In2Ga4PAs5 (Cm) was studied in mTASK, where its theoretical max. energy gap near EF equals 1.264 eV and its theoretical ε(lowest unoccupied) − ε(highest occupied) equals 1.264 eV.
Ac2CoSnO6 (C2/m) was studied in TPSSh (remark: not the ground state), where its theoretical max. energy gap near EF equals 2.265 eV, its theoretical ε(lowest unoccupied) − ε(highest occupied) equals 2.265 eV and its maximum local spin moment equals 2.640 Bohr magnetons.
Within rVV10, Si replacing S in orthorhombic germanium monosulfide (6.25% Si) is found to have a theoretical max. energy gap near EF of 0.488 eV and a theoretical ε(lowest unoccupied) − ε(highest occupied) of 0.186 eV. As measured, undoped GeS (orthorhombic, Pnma) has a band gap of 1.74 eV (4.2 K).
Within GW (G0W0@HSE06), Ga7P6As (Cm) is found to have a theoretical max. energy gap near EF of 2.004 eV and a theoretical ε(lowest unoccupied) − ε(highest occupied) of 2.004 eV.